compound & symmetry & functional & remark & mean distance from the Pb site to its first shell of neighbours [Å] \\
\hline
Pb2SiC & Cm & r2SCAN meta-GGA & - & 2.771 \\
Pb3Zr2O7 & I4/mmm & r2SCAN meta-GGA & doubtful: the result may have an error that comes from the set-up or the analysis & 2.836 \\
Pb3C5 & Cm & rev-vdW-DF2 & - & 2.539 \\
Pb5Si3C4 & Pm & DFT (PBE) & - & 2.498 \\
Pb3C2Ge & Cm & DFT (PBEsol) & - & 2.338 \\